{"formula": "orthorhombic NiCo₂VSi₅(100) surface", "sg": "Imm2, orthorhombic", "case": "d_slab = 5.6 Å", "xc": "LDA", "vacuum work function [eV]": 4.74}